Computed values

Calculations on a dilute As impurity in B20 FeGe (No. 198) with r²SCAN yield a solution energy of As of 0.13 eV, a ΔH$_{sol}$(As) at saturation of 0.28 eV, an As impurity relaxation volume Ω$_{rel}$ of 1.1 Å^3 and a change in heat of solution ΔH$_{sol}$ on going from the elemental reference to saturation of 0.15 eV.
Calculations on a dilute As impurity in CoNiSi$_{4}$ (cobalt nickel silicide) (No. 123) with r²SCAN yield a solution energy of As of 0.75 eV, a ΔH$_{sol}$(As) at saturation of 0.92 eV, an As impurity relaxation volume Ω$_{rel}$ of 3.7 Å^3 and a change in heat of solution ΔH$_{sol}$ on going from the elemental reference to saturation of 0.17 eV.